1. rhombohedral ordered Mo₁.₅W₁.₅Ge (R32, #155), superlattice with 1/1 periodicity: r²SCAN density of states within about 0.4 eV of the Fermi level 0.457 states/eV per atom